Simulation summary

When initially bare W(100), after adsorbing 30.0 F per nm² (0.80 nm² cell) is calculated with r2SCAN+rVV10 (remark: a rebuilt layer, which a real surface needn't reach; from a provisional projection; r2SCAN+rVV10's magnetism here may be an artefact), the ⟨ICOHP⟩ of F–W bonds, added F bound to 2 W is -3.00 eV and the avg. F-W bond order from ICOBI, added F on 2 W is 0.32.